{"compound": "tetragonal ordered Hf1.5Ti0.5Cu", "space_group": "No. 99", "method": "DFT-r2SCAN", "field gradient Vzz (Ti) [×10²¹ V/m²]": 0.79, "field gradient's asymmetry (Ti)": 0.00, "quadrupole coupling size (Ti) [MHz]": 4.74, "highest NQR line (Ti) [MHz]": 1.02}
{"compound": "monoclinic Mg2ZnS3", "space_group": "No. 9", "method": "DFT-r2SCAN", "hole mass (at 6° from the normal to the ab plane) [m_e]": 1.0, "hole mass (along b) [m_e]": 1.5, "hole mass (at 6° from a) [m_e]": 1.6}
{"compound": "tetragonal Pt2PdIn", "space_group": "No. 119", "method": "DFT-r2SCAN", "permittivity at 633 nm (ε1)": -4.2, "permittivity at 633 nm (ε2)": 23}
{"compound": "cubic Pa2Ru6P", "space_group": "No. 225", "method": "DFT-r2SCAN", "states at the Fermi level [per eV per atom]": 0.48}
{"compound": "orthorhombic Y4Sb3Te", "space_group": "No. 47", "method": "r2SCAN+rVV10", "interband ε2 (0.5 eV)": 2.3, "interband ε2 (0.75 eV)": 0.87, "interband ε2 (1 eV)": 1.7, "interband ε2 (1.25 eV)": 4.3, "interband ε2 (1.5 eV)": 6.4, "interband ε2 (2 eV)": 7.9}
{"compound": "monoclinic NiPt5Zn6", "space_group": "No. 10", "method": "DFT-r2SCAN", "electrons per atom (filled shells, Ni 3d)": 9.1, "band centre from the Fermi level (filled shells, Ni 3d) [eV]": -1.39, "electrons per atom (filled shells, Pt 5d)": 9.3, "band centre from the Fermi level (filled shells, Pt 5d) [eV]": -3.46, "electrons per atom (filled shells, Zn 3d)": 10, "band centre from the Fermi level (filled shells, Zn 3d) [eV]": -7.42}
{"compound": "triclinic NaCeP2S6", "space_group": "No. 2", "method": "DFT-r2SCAN", "distance to the next valence band of its spin [eV]": 0.00, "distance to the valence top of the other spin [eV]": 1.16}
{"compound": "rhombohedral Mg2Co3Cu", "space_group": "No. 166", "method": "DFT-r2SCAN", "reflectance (450 nm) [%]": 56, "reflectance (550 nm) [%]": 58, "reflectance (633 nm) [%]": 63, "reflectance (650 nm) [%]": 64}
{"compound": "tetragonal Ag7Al", "space_group": "No. 123", "method": "DFT-r2SCAN", "absorption of a small sphere in water (400 to 700 nm) [μm²/μm³]": 33, "absorption of a small sphere in water (700 to 1350 nm) [μm²/μm³]": 1.1}
{"compound": "rhombohedral Na2TlLaBr6", "space_group": "No. 146", "method": "DFT-HSE06", "calculated band gap [eV]": 4.85}
{"compound": "cubic Rb2NaCoH6", "space_group": "No. 225", "method": "r2SCAN + SOC", "valence split off energy [eV]": 0.095, "valence spin splitting [meV]": 0.00, "valence spin splitting coefficient α [eV Å]": 0.00, "conduction spin splitting [meV]": 0.00, "conduction spin splitting coefficient α [eV Å]": 0.00}
{"compound": "TbNiSn", "space_group": "Pnma", "system": "119Sn Mössbauer spectrum", "method": "DFT-r2SCAN", "isomer shift against CaSnO3 or SnO2 (Sn) [mm/s]": 1.66, "quadrupole splitting (Sn) [mm/s]": -0.81, "field gradient Vzz (Sn) [×10²¹ V/m²]": 9.70, "field gradient's asymmetry (Sn)": 0.09}
{"compound": "tetragonal Sr2Ag4AlSn3", "space_group": "No. 115", "method": "DFT-r2SCAN", "plasma frequency [eV]": 5.08, "rms Fermi velocity [×10⁵ m/s]": 7.66, "resistivity times mean free path [×10⁻¹⁶ Ω m²]": 14.9, "lowest plasma frequency [eV]": 4.41, "highest plasma frequency [eV]": 5.39, "resistivity times mean free path along best axis [×10⁻¹⁶ Ω m²]": 13.1}
{"compound": "double perovskite Sr2CrSbO6", "space_group": "No. 87", "method": "r2SCAN+U", "mean Bader basin volume (Sr) [Å³]": 15.5, "mean Bader basin volume (Cr) [Å³]": 7.6, "mean Bader basin volume (Sb) [Å³]": 8.4, "mean Bader basin volume (O) [Å³]": 12.6}
{"compound": "triclinic KCu2HfBr8", "space_group": "No. 2", "method": "r2SCAN+rVV10", "sizes of spin moments (with spin-orbit coupling, Cu) [μB]": 0.30}
{"compound": "tetragonal Ra2FeNpO6", "space_group": "No. 139", "method": "r2SCAN+U", "net moment [μB/atom]": 0.50}